Calculated properties

| Crystal | System | Method | Remark | Oxygen-17 quadrupolar coupling C_Q [MHz] |
|---|---|---|---|---|
| amorphous InGaZnO4 (cooled at 3 K/ps) | O atom (bonded to 1 Ga and 2 Zn; 3.34 Å from the defect) at interstitial H (charge +1; as a hydroxyl; nearest metals Zn at 2.4 Å, Zn at 2.4 Å, In at 2.6 Å, Zn at 2.7 Å and In at 2.9 Å) | LAK on r2SCAN geometries | such values missed their lab check; a learned potential made the glass | 4.68 |